## hydroxylated α-Al2O3(0001), with 15.3 bridging OH per nm², C atom (in C13H17HfO; bonded to 3 C and Hf) of the adsorbed product of the step O-H* + Hf(MeCp)2Me(OMe) → O-Hf(MeCp)2(OMe)* + CH4, coverage 0.73 per nm²
r2SCAN+rVV10 results
remark: the product may have lower forms
shortest bond length C-C: 1.41 Å
longest bond length C-C: 1.50 Å
bond length C-Hf: 2.57 Å
height above the adsorbate-free surface's top heavy atom: 3.3 Å